Calculated properties

| crystal | symmetry | case | theory | remark | result |
|---|---|---|---|---|---|
| tin tungstate (SnWO₄) | #109 | - | r2SCAN | - | electronic DOS in a window of about ±0.4 eV centered on the Fermi energy 0.503 states/eV per atom; maximum zone-centre vibrational frequency of the computational cell 697.1 cm-1 |
| LiCuS2 | Pnnm | (100) surface, 11.7 Å film | HSEsol | - | calculated band gap 1.1 eV |
| indium nitride (InN) | - | (11-20) slab, ca. 7 Å thick | PBE0@PBE | - | calculated band gap 1.7 eV |
| Nb6AlGa | Pm-3 | - | r2SCAN | - | a-axis lattice constant 5.172 Å |
| NiRhCuAl | #25 | (1 1 0) surface, 4.3 Å thick | PBE | doubtful: it includes the strain energy of another functional's geometry | E_surf 1.3 J m⁻² |
| In₃Te₄ | #166 | two-dimensional crystal, 1-layer slab | PBE+D3(BJ) | - | cleaving energy 0.4 J m⁻² |
| MgZnSn₂O₆ | #146 | Bi on the Sn site (site 2 of 2), substitution level 1/8 | PBEsol | - | total spin magnetic moment of the cell 0.926 μ_B; largest atomic spin magnetic moment 0.145 μ_B |
| hexagonal diamond silicon | - | (0001) surface, 9.5-Å-thick slab passivated with hydrogen | PBEsol | - | film thickness t between the outermost non-hydrogen atom centers 7.062 Å; minimum interatomic distance excluding H atoms 2.340 Å |